DFT results

Ca₂NiSi₃ in Pmmn, no. 59
functional: r2SCAN
net magnetic moment μ: 0.00 Bohr magnetons per atom

Nb₂VC₂ in C2/m, no. 12
functional: r2SCAN
net magnetic moment μ: 0.00 Bohr magnetons per atom

Na₂CdSiSe₄ in Pc, no. 7
functional: r2SCAN
net magnetic moment μ: 0.00 Bohr magnetons per atom

TlSc₃S₅ in P2₁/m, no. 11
functional: r2SCAN+rVV10
net magnetic moment μ: 0.00 Bohr magnetons per atom

Ca₄₈HfAl₁₇ in P-1, no. 2
functional: r2SCAN
net magnetic moment μ: 0.00 Bohr magnetons per atom

Y₄Sc₃Pd₄ in Cmc2₁, no. 36
functional: r2SCAN
net magnetic moment μ: 0.15 Bohr magnetons per atom

KGa₅Ge₃Si₁₂Se₄ in P-3m1, no. 164
functional: r2SCAN+rVV10
net magnetic moment μ: 0.00 Bohr magnetons per atom

BaCoSi in P4/nmm, no. 129
functional: r2SCAN
net magnetic moment μ: 0.11 Bohr magnetons per atom